Simulation summary

At the r2SCAN level, monoclinic NbTaK2O6 (Cm) shows a shortest distance from Nb to another atom of 1.888 Å.
According to r2SCAN, monoclinic niobium diarsenide (C2/m) (started as C2/m) has a shortest distance from Nb to another atom of 2.668 Å.